First-principles data

Task: estimate the r²SCAN result for YPd2Ga (space group P63/mmc, No. 194).
Answer: wavelength (dip in reflectance) 500 nm and reflectance (dip in reflectance) 32 %

Task: estimate the r²SCAN+rVV10 result for In2TeCl (space group Pmmn, No. 59).
Answer: wavelength (dip in reflectance) 410 nm and reflectance (dip in reflectance) 34 %

Task: estimate the r²SCAN result for ScTiAs2 (space group R-3m).
Answer: wavelength (dip in reflectance) 530 nm and reflectance (dip in reflectance) 41 %

Task: estimate the r²SCAN result for Cu3SeS (space group Ama2).
Answer: wavelength (dip in reflectance) 660 nm and reflectance (dip in reflectance) 8 %

Q: What does r²SCAN give for SrLaAgGe (space group F-43m, No. 216)?
A: The wavelength (dip in reflectance) is 670 nm and the reflectance (dip in reflectance) is 47 %.

Task: estimate the r²SCAN result for HfZr2Al (space group P4/mmm).
Answer: wavelength (dip in reflectance) 460 nm and reflectance (dip in reflectance) 43 %

Q: What does r²SCAN give for VPtAl2 (space group P4/mmm, No. 123)?
A: The wavelength (dip in reflectance) is 590 nm and the reflectance (dip in reflectance) is 41 %.

Q: What does r²SCAN give for MgNiCuGa (space group F-43m, No. 216)?
A: The wavelength (dip in reflectance) is 570 nm and the reflectance (dip in reflectance) is 32 %.

Task: estimate the r²SCAN result for La5YAg6 (space group Cmmm).
Answer: wavelength (dip in reflectance) 570 nm and reflectance (dip in reflectance) 45 %

Q: What does r²SCAN give for D019 Mn3Ga?
A: The wavelength (dip in reflectance) is 480 nm and the reflectance (dip in reflectance) is 43 %.

Task: estimate the r²SCAN result for Zr4RhBi2 (space group I4/mcm).
Answer: wavelength (dip in reflectance) 440 nm and reflectance (dip in reflectance) 43 %

Task: estimate the r²SCAN result for SrIn6Ga2 (space group P4/mmm, No. 123).
Answer: wavelength (dip in reflectance) 440 nm and reflectance (dip in reflectance) 76 %

Q: What does r²SCAN+rVV10 give for CaScTe2 (space group R-3m, No. 166)?
A: The wavelength (dip in reflectance) is 740 nm and the reflectance (dip in reflectance) is 16 %.

Q: What does r²SCAN give for Y2NiGa3 (space group P3m1, No. 156)?
A: The wavelength (dip in reflectance) is 720 nm and the reflectance (dip in reflectance) is 49 %.

Task: estimate the r²SCAN result for La2C2Te (space group C2/c, No. 15).
Answer: wavelength (dip in reflectance) 480 nm and reflectance (dip in reflectance) 18 %

Q: What does r²SCAN give for HfNbZn2 (space group P4/mmm, No. 123)?
A: The wavelength (dip in reflectance) is 590 nm and the reflectance (dip in reflectance) is 44 %.

Q: What does r²SCAN give for BaZn2Al2 (space group I4/mmm)?
A: The wavelength (dip in reflectance) is 430 nm and the reflectance (dip in reflectance) is 52 %.

Task: estimate the r²SCAN result for IrCuZnGa (space group F-43m, No. 216).
Answer: wavelength (dip in reflectance) 390 nm and reflectance (dip in reflectance) 34 %

Q: What does r²SCAN give for ScAgAuZn (space group F-43m, No. 216)?
A: The wavelength (dip in reflectance) is 440 nm and the reflectance (dip in reflectance) is 32 %.

Q: What does r²SCAN give for La5YAl6 (space group Immm, No. 71)?
A: The wavelength (dip in reflectance) is 570 nm and the reflectance (dip in reflectance) is 57 %.

Task: estimate the r²SCAN result for NbSiP (space group I4/mmm, No. 139).
Answer: wavelength (dip in reflectance) 460 nm and reflectance (dip in reflectance) 42 %

Q: What does r²SCAN give for Ir2ZrGa (space group I4/mmm, No. 139)?
A: The wavelength (dip in reflectance) is 590 nm and the reflectance (dip in reflectance) is 46 %.

Task: estimate the r²SCAN result for V4WMn5 (space group P4/mmm, No. 123).
Answer: wavelength (dip in reflectance) 480 nm and reflectance (dip in reflectance) 47 %

Q: What does r²SCAN give for BaNiPdSb2 (space group I-4m2, No. 119)?
A: The wavelength (dip in reflectance) is 400 nm and the reflectance (dip in reflectance) is 29 %.